Simulation summary

When Cl_{i} in zinc blende InAs (F-43m) is calculated with r2SCAN+rVV10, the Bader charge of the Cl atom (defect charge +1) is -0.62 e. When Cl_{N} in ordered Ga0.125Al0.875N (Cm) (ordered alloy, 4b site with 3 Al and 1 Ga nearest neighbors at an average distance of 1.90 Å) is calculated with DFT (r2SCAN), the Bader charge of the Cl atom (defect charge +2) is -0.92 e, the Bader charge of the Cl atom (defect charge +1) is -0.95 e and the Bader charge of the Cl atom (defect charge 0) is -0.93 e. When Cl_{i} in cubic GaP is calculated with DFT (r2SCAN), the Bader charge of the Cl atom (defect charge +1) is -0.59 e and the Bader charge of the Cl atom (defect charge -1) is -0.75 e. We ran DFT (r2SCAN) on Cl_{O} in periclase (MgO) and found that its Bader charge of the Cl atom (defect charge +1) is -0.95 e. We ran r2SCAN+rVV10 on Cl_{Se} in γ-InSe (R3m) (substitutional site 3a, coordination number 3 with In ligands, mean bond length at the site 2.65 Å) and found that its Bader charge of the Cl atom (defect charge +1) is -0.65 e. We ran r2SCAN+rVV10 on Cl_{i} in As1 Ge1 Se1 (Pnna) and found that its Bader charge of the Cl atom (defect charge +1) is -0.47 e and its Bader charge of the Cl atom (defect charge -1) is -0.69 e.